| compound | functional | remark | result |
|---|---|---|---|
| the reaction CH3C(CH2)NCHCNC* → CH3C(CH2)NCHC* + CN* on Ni-terminated δ-Ni2Si(100) (axes b < a < c) | RPBE//rev-vdW-DF2 | not checked against measurements; the surface itself rearranges | surface reaction energy ΔE, each adsorbate in its own cell -0.35 eV |
| WOCl$_3$ adsorbate on the silicon-terminated (112) face of tetragonal-phase WSi$_2$ | optB88-vdW//rev-vdW-DF2 | the same calculation in rev-vdW-DF2 missed its lab check on binding energies; the surface itself rearranges; some starts fell apart, so it may be short-lived | ΔG of adsorption at 200 °C and a pressure of 10 Pa, harmonic adsorbate model -1.46 eV; ΔG of adsorption at 300 °C and a pressure of 10 Pa, harmonic adsorbate model -1.15 eV; ΔG of adsorption at 400 °C and a pressure of 10 Pa, harmonic adsorbate model -0.83 eV |